Computed values

r²SCAN predicts that Ti3BeB5 [P-62m] has an electrical resistivity due to phonon scattering at room temperature in the direction of highest conductivity, calculated with r²SCAN of 6.93 μΩ-cm, a resistivity anisotropy ρ_max/ρ_min (r2SCAN) of 1.61, an electron-phonon resistivity at 77 K in the Ziman approximation of 0.23 μΩ-cm, a temperature coefficient of the phonon-limited resistivity at room temperature in r2SCAN of 0.534 % per K, a Drude relaxation time at room temperature (r2SCAN) of 29.7 fs and an unscreened plasma frequency ω_p from the r²SCAN functional of 4.56 eV. r²SCAN predicts that MgCu6Zn5 [P-3m1] has an electrical resistivity due to phonon scattering at room temperature in the direction of highest conductivity, calculated with r²SCAN of 4.90 μΩ-cm, a resistivity anisotropy ρ_max/ρ_min (r2SCAN) of 1.13, a Ziman resistivity ρ_e-ph at T = 77 K (r²SCAN) of 0.98 μΩ-cm, a temperature coefficient of the phonon-limited resistivity at room temperature in r2SCAN of 0.351 % per K, a Drude relaxation time at room temperature (r2SCAN) of 12.0 fs and an unscreened plasma frequency ω_p from the r²SCAN functional of 8.96 eV. r²SCAN gives Y2BC2 [I4/mmm] an electrical resistivity due to phonon scattering at room temperature in the direction of highest conductivity, calculated with r²SCAN of 15.36 μΩ-cm, a resistivity anisotropy ρ_max/ρ_min (r2SCAN) of 3.54, a Ziman resistivity ρ_e-ph at T = 77 K (r²SCAN) of 2.70 μΩ-cm, a temperature coefficient of the phonon-limited resistivity at room temperature in r2SCAN of 0.445 % per K, a Drude relaxation time at room temperature (r2SCAN) of 10.1 fs and an unscreened plasma frequency ω_p from the r²SCAN functional of 4.06 eV. r²SCAN gives BeVZr3B7 [#156] an electrical resistivity due to phonon scattering at room temperature in the direction of highest conductivity, calculated with r²SCAN of 8.79 μΩ-cm, a resistivity anisotropy ρ_max/ρ_min (r2SCAN) of 1.61, a Ziman resistivity ρ_e-ph at T = 77 K (r²SCAN) of 0.47 μΩ-cm, a temperature coefficient of the phonon-limited resistivity at room temperature in r2SCAN of 0.509 % per K, a Drude relaxation time at room temperature (r2SCAN) of 43.3 fs and an unscreened plasma frequency ω_p from the r²SCAN functional of 3.35 eV. r²SCAN gives Pr4Zn3Si5 [P-6m2] an electrical resistivity due to phonon scattering at room temperature in the direction of highest conductivity, calculated with r²SCAN of 40.33 μΩ-cm, a resistivity anisotropy ρ_max/ρ_min (r2SCAN) of 1.02, a Ziman resistivity ρ_e-ph at T = 77 K (r²SCAN) of 6.40 μΩ-cm, a temperature coefficient of the phonon-limited resistivity at room temperature in r2SCAN of 0.366 % per K, a Drude relaxation time at room temperature of 12.2 fs and an unscreened plasma frequency ω_p from the r²SCAN functional of 3.13 eV. r²SCAN predicts that TiV5B8 [P-4m2] has an electrical resistivity due to phonon scattering at room temperature in the direction of highest conductivity, calculated with r²SCAN of 13.39 μΩ-cm, a resistivity anisotropy ρ_max/ρ_min (r2SCAN) of 1.21, a Ziman resistivity ρ_e-ph at T = 77 K (r²SCAN) of 0.52 μΩ-cm, a phonon-limited (1/ρ)(dρ/dT) at room temperature of 0.504 % per K, a Drude relaxation time at room temperature (r2SCAN) of 26.5 fs and an unscreened plasma frequency ω_p from the r²SCAN functional of 3.49 eV. r²SCAN gives AcPdGe3 [I4mm] an electrical resistivity due to phonon scattering at room temperature in the direction of highest conductivity, calculated with r²SCAN of 12.07 μΩ-cm, a resistivity anisotropy ρ_max/ρ_min (r2SCAN) of 3.36, a Ziman resistivity ρ_e-ph at T = 77 K (r²SCAN) of 2.82 μΩ-cm, a temperature coefficient of the phonon-limited resistivity at room temperature in r2SCAN of 0.353 % per K, a Drude relaxation time at room temperature (r2SCAN) of 12.4 fs and an unscreened plasma frequency ω_p from the r²SCAN functional of 5.00 eV. r²SCAN predicts that Zr9O2N4 [P-3c1] has an electrical resistivity due to phonon scattering at room temperature in the direction of highest conductivity, calculated with r²SCAN of 48.16 μΩ-cm. r²SCAN gives ZrTi2B6 [P6/mmm] an electrical resistivity due to phonon scattering at room temperature in the direction of highest conductivity, calculated with r²SCAN of 6.03 μΩ-cm, a resistivity anisotropy ρ_max/ρ_min (r2SCAN) of 1.24, a Ziman resistivity ρ_e-ph at T = 77 K (r²SCAN) of 0.22 μΩ-cm, a temperature coefficient of the phonon-limited resistivity at room temperature in r2SCAN of 0.525 % per K, a Drude relaxation time at room temperature (r2SCAN) of 49.1 fs and an unscreened plasma frequency ω_p from the r²SCAN functional of 3.93 eV. r²SCAN gives Ca2Na5N [#166] an electrical resistivity due to phonon scattering at room temperature in the direction of highest conductivity, calculated with r²SCAN of 3.49 μΩ-cm, a resistivity anisotropy ρ_max/ρ_min (r2SCAN) of 31.72, a Ziman resistivity ρ_e-ph at T = 77 K (r²SCAN) of 0.92 μΩ-cm, a temperature coefficient of the phonon-limited resistivity at room temperature in r2SCAN of 0.359 % per K, a Drude relaxation time at room temperature (r2SCAN) of 45.5 fs and an unscreened plasma frequency ω_p from the r²SCAN functional of 4.57 eV. r²SCAN gives HfScN2 [#59] an electrical resistivity due to phonon scattering at room temperature in the direction of highest conductivity, calculated with r²SCAN of 11.26 μΩ-cm. r²SCAN predicts that Re2WBaN6 [#38] has an electrical resistivity due to phonon scattering at room temperature in the direction of highest conductivity, calculated with r²SCAN of 108.68 μΩ-cm, a resistivity anisotropy ρ_max/ρ_min (r2SCAN) of 1.60, a Ziman resistivity ρ_e-ph at T = 77 K (r²SCAN) of 16.47 μΩ-cm, a temperature coefficient of the phonon-limited resistivity at room temperature in r2SCAN of 0.447 % per K, a Drude relaxation time at room temperature (r2SCAN) of 6.7 fs and an unscreened plasma frequency ω_p from the r²SCAN functional of 2.26 eV.